DFT results

Calculations on a neutral O monovacancy (V_O) in triclinic In₁₁Sb₃O₂₄ [P1] with r²SCAN yield a M_tot(with vacancy) − M_tot(pristine) of 0.00 μ_B.
Calculations on a neutral Ni monovacancy (V_Ni) in rock-salt nickel(II) oxide with r²SCAN yield a M_tot(with vacancy) − M_tot(pristine) of 0.00 μ_B.
Calculations on a neutral vanadium monovacancy (v_V) in orthorhombic Ga₂VO₄ [Imma] with r2SCAN+U yield a M_tot(with vacancy) − M_tot(pristine) of 1.03 μ_B.
Calculations on a neutral Cr vacancy in CrSb2S4Br [C2/m] with r²SCAN yield a M_tot(with vacancy) − M_tot(pristine) of 2.59 μ_B.